Q: What does r²SCAN give for ordered AlSb<sub>0.25</sub>P<sub>0.75</sub> (P-43m) (remark: doubtful: it includes the strain energy of another functional's geometry)?
A: The mixing energy relative to AlP and AlSb in the F-43m structure is 63.97 meV/atom.

Task: estimate the GGA-PBE result for ordered AlSb<sub>0.75</sub>P<sub>0.25</sub> (P-43m) (remark: doubtful: it includes the strain energy of another functional's geometry).
Answer: mixing energy relative to AlP and AlSb in the F-43m structure 50.19 meV/atom